r2SCAN+D4 run on LiSb3O4Cl2 (Amm2) finished: theoretical E_g = 2.4 eV
r²SCAN run on Sr2RuPd3Ga4 (P-4m2) finished: atomic volume = 20 Å³/atom
r²SCAN run on orthorhombic Y6Ir3CoNi2Zn3 (Imm2, #44), uniaxially strained by -2.25% along [001] finished: maximum first-shell Y–neighbour separation r_max = 3.544 Å
HSE12s run on tetragonal Zr2TiMg3 (P4/mmm, #123) finished: atomic volume = 21 Å³/atom